Simulation summary

PET-OMat-S (machine-learned potential) predicts that the MnCo3(110) surface (space group P4/mmm) (3.9 Å thin film) has a surface energy of 2.26 J m-2.

DFT-PBE predicts that the InGa2Al2As5(010) surface (space group Cm) (6.2 Å thin film) has a surface energy of 0.62 J m-2.

DFT-PBE predicts that the (110) surface of Hf3TiC2N2 (space group P4mm) (9.1 Å film) has a surface energy of 1.40 J m-2.

MACE-MPA-0 (machine-learned potential) gives the (100) surface of B3N2As (space group Imm2) (5.7 Å film) a surface energy of -1.06 J m-2.

PET-OMAD-S (machine-learned potential) gives the (100) surface of YSc4N5 (space group C2/m) (4.7 Å film) a surface energy of 3.19 J m-2.

DFT-PBE predicts that the Ga2AlNP2(100) surface (space group Imm2) (3.6 Å thin film) has a surface energy of 0.61 J m-2.

DFT-r2SCAN predicts that the Ta2NbCN2(010) surface (space group Amm2) (18.3 Å thin film) has a surface energy of 3.36 J m-2.

WC predicts that the CuPt-ordered GaP0.5As0.5(11-20) surface (6.0 Å thin film) (remark: doubtful: it includes the strain energy of another functional's geometry) has a surface energy of 0.80 J m-2.